{"formula": "the reaction RuCp2* → Ru(cyclo[CCHCHCHCH])(Cp)* + H* on Ru(0001) precovered with 1.9 (Cp) per nm²", "case": "1.59 nm² cell", "xc": "harmonic transition-state theory on optB88-vdW//rev-vdW-DF2", "remark": "the same calculation in rev-vdW-DF2 missed its lab check on clean surfaces' barriers; any barrier to entering the layer is left out; may be too fast, as any rise to the separated fragments isn't counted", "log10 of the reaction probability per collision from the gas (300 °C, if the layer doesn't block it)": 0.0}